Calculated properties

InN3Zr4 [No. 194]
functional: LDA
density of states within about 0.4 eV of the Fermi level: 0.284 states/eV per atom

AgCuGa4 [No. 123]
functional: MACE-MPA-0 (machine-learned potential)
elastic constant C44: 21.16 GPa
Poisson's ratio (Hill average): 0.382
longitudinal speed of sound in a polycrystal: 3.476 km/s
transverse speed of sound in a polycrystal: 1.518 km/s
elastic Debye temperature: 193.4 K

AuBa2 [No. 140], neutral barium vacancy defect (VBa), 24-atom cell
functional: PBEsol
density of states within about 0.4 eV of the Fermi level: 0.992 states/eV per atom

Al2CuPt3 [No. 123]
functional: r2SCAN
lattice constant a: 2.848 Å
lattice constant c: 10.36 Å

C3Hf5N3Zr [No. 156], titanium-for-hafnium substitution (TiHf) (site 3 of 5), 1 in 15
functional: r2SCAN+SOC
density of states within about 0.4 eV of the Fermi level: 0.214 states/eV per atom

BaRh2In [R-3m], (10-10) surface, 8.0 Å film
functional: BEEF-vdW
work function: 3.53 eV

LaMg2Sn2Zn2 [No. 166]
functional: r2SCAN
volume: 22.9 Å³/atom

In4GaN5 [R3m], O substituting for N (site 5 of 5), 1 in 15
functional: LDA
remark: doubtful: it includes the strain energy of another functional's geometry
substitution energy: -2.13 eV

CoLaNaO6W [No. 11], neutral sodium vacancy defect (VNa), 40-atom cell
functional: r2SCAN
net spin moment of the cell: 13 μB
largest spin moment on one atom: 2.770 μB

C3GeSi12 [No. 1], neutral silicon vacancy defect (VSi) (site 4 of 12), 32-atom cell, from the pure elements
functional: LDA
remark: doubtful: it includes the strain energy of another functional's geometry
formation energy: 1.19 eV

Si2Ta [No. 151], vanadium-for-silicon substitution, 1 in 18
functional: r2SCAN+SOC
density of states within about 0.4 eV of the Fermi level: 0.321 states/eV per atom

Ge5Se5Sn3Te3 [No. 6], neutral germanium vacancy defect (VGe) (site 2 of 5), 32-atom cell
functional: rVV10
remark: doubtful: the cells may differ in a second way, such as a distortion that only some of them made, so their differences needn't come from the stated change
mean outward shift of the defect site's first shell of neighbours: 0.486 Å

CaLa2Pd [No. 62]
functional: PET-OMAD-S (machine-learned potential)
bulk modulus: 31 GPa

Ag4Au5Pt [No. 123]
functional: r2SCAN
volume: 17.1 Å³/atom

GaIr2SiSr2 [No. 99], neutral interstitial argon (Ar_i), 24-atom cell, from the pure elements
functional: HSE06
remark: doubtful: it includes the strain energy of another functional's geometry
formation energy: 2.75 eV

In4Al4N2As3P3 [Cm]
functional: r2SCAN
mean distance from As to its 4 nearest neighbours: 2.502 Å
mean distance from P to its 4 nearest neighbours: 2.457 Å

HfN8Nb2Ti5 [No. 139]
functional: optB88-vdW
remark: doubtful: it includes the strain energy of another functional's geometry
formation energy: -1.76 eV/atom

Al2GaRhSc3Sn2 [No. 38]
functional: rev-vdW-DF2
remark: doubtful: it includes the strain energy of another functional's geometry
formation energy: -0.66 eV/atom

Mo2Nb5TaW4 [No. 107]
functional: MACE-MPA-0 (machine-learned potential)
formation energy: -0.08 eV/atom

Cl4CsCu2Tl (100) surface [No. 23], 7.4 Å film
functional: r2SCAN
surface energy: 0.11 J/m2

stannite-type CdCu2GeTe4
functional: HSE06
calculated gap between filled and empty levels: 0.686 eV

L12 GeNi3, antimony-for-nickel substitution (SbNi), 8.33% Sb
functional: r2SCAN
mean distance from the doped site to its 12 nearest neighbours: 2.629 Å
change in volume per atom: 7.289 %

Cu3La2O6Y (110) surface [No. 12], 10.8 Å film
functional: SevenNet-0 (machine-learned potential)
surface energy: 0.62 J/m2

MoRh2Zn [P4/mmm], (110) surface, 5.9 Å film
functional: HSEsol
density of states within about 0.2 eV of the Fermi level: 0.423 states/eV per atom